Computed values

| Crystal | Space group | Theory | Result |
|---|---|---|---|
| Pd3S8V2 | Pbam, No. 55 | r²SCAN | closest Pd–S contact distance 2.31 Å; closest V–S contact distance 2.32 Å |
| AgAuF4 | Fddd, No. 70 | r²SCAN | computed band-gap energy 1.61 eV |
| Hf2Pt9Ag | P4/mmm | r²SCAN | volume-normalized absorption cross section of a small nanosphere in water (400–700 nm) 11 μm²/μm³; volume-normalized absorption cross section of a small nanosphere in water (700–1350 nm) 4.2 μm²/μm³ |
| Mg3Ni2Sn3 | Cmcm, No. 63 | r²SCAN | wavelength of the reflectance dip 600 nm; reflectance R(λ_dip) 53 % |
| Pt6Sc5Ti | Immm, No. 71 | r²SCAN | wavelength of the reflectance dip 450 nm; reflectance R(λ_dip) 20 % |
| AsCuPtSe2 | Cmc21, No. 36 | r²SCAN | Cu 3d orbital occupancy per atom 9.7; occupied Cu 3d band center relative to the Fermi level -2.54 eV; Pt 5d orbital occupancy per atom 8.6; occupied Pt 5d band center relative to the Fermi level -4.55 eV; As 4s orbital occupancy per atom 1.7; occupied As 4s band center relative to the Fermi level -11.85 eV |
| Cs2CdI3Br | Immm | r2SCAN+rVV10 | closest Cd–Br contact distance 2.81 Å; closest Cd–I contact distance 2.93 Å; closest Cs–I contact distance 3.81 Å |
| Ca2AgAu4Ge3 | P-4m2 | r²SCAN | volume-normalized absorption cross section of a small nanosphere in water (400–700 nm) 21 μm²/μm³; volume-normalized absorption cross section of a small nanosphere in water (700–1350 nm) 7.2 μm²/μm³ |